Within r2SCAN+rVV10, Mn(SeO4)2 in C2/m, monoclinic is found to have a bulk modulus of 23 GPa. Hf3NbC2N2 in R-3m, rhombohedral was studied in r2SCAN, where its mean Bader charge (Hf) equals 2.08 e, its mean Bader charge (Nb) equals 1.81 e, its mean Bader charge (C) equals -2.05 e and its mean Bader charge (N) equals -1.97 e. Within r2SCAN, Ca2MgSn9 in P4/mmm, tetragonal is found to have a plasma frequency of 4.91 eV, a rms Fermi velocity of 8.34 ×10⁵ m/s, a resistivity times mean free path of 19.0 ×10⁻¹⁶ Ω m², a lowest plasma frequency of 4.88 eV, a highest plasma frequency of 4.96 eV and a resistivity times mean free path along best axis of 19.0 ×10⁻¹⁶ Ω m². Rb2PuSbTe4 in P2/m, monoclinic was studied in r2SCAN+rVV10, where its energy above hull equals 5 meV/atom, its cohesive energy equals 3.30 eV/atom and its density equals 5.74 g/cm³.